Calculated properties

| compound | case | functional | result |
|---|---|---|---|
| [Ce(C6H4NO2)(H2O)7]2+ in water | capped square antiprismatic, doublet, ligand bound by 1 carboxyl O and 1 ring N; ligand, in any protonation state: picolinate | ωB97M-V/SMD//B3LYP-D4 with no outer waters | intrinsic atomic orbital charge on Ce 1.44 e; intrinsic atomic orbital charge on the picolinate ligand -0.54 e; mean intrinsic atomic orbital charge per water ligand 0.16 e; intrinsic atomic orbital charge on the most positive H 0.427 e; spin population on Ce 1.01 |
| aqueous [Ce(NO3)(H2O)7]²⁺ | capped square antiprismatic, doublet, ligand bound by 2 O; ligand, in any protonation state: nitrate | ωB97M-V/SMD//B3LYP-D4 with no outer waters | intrinsic atomic orbital charge on Ce 1.50 e; intrinsic atomic orbital charge on the NO3 ligand -0.69 e; mean intrinsic atomic orbital charge per water ligand 0.17 e; intrinsic atomic orbital charge on the most positive H 0.431 e; spin population on Ce 1.01 |
| [Ce(CHO2)(H2O)7]2+ in water | dodecahedral, doublet, ligand bound by 1 carboxyl O; ligand, in any protonation state: formate | ωB97M-V/SMD//B3LYP-D4 with no outer waters | intrinsic atomic orbital charge on Ce 1.53 e; intrinsic atomic orbital charge on the CHO2 ligand -0.62 e; mean intrinsic atomic orbital charge per water ligand 0.15 e; intrinsic atomic orbital charge on the most positive H 0.431 e; spin population on Ce 1.01 |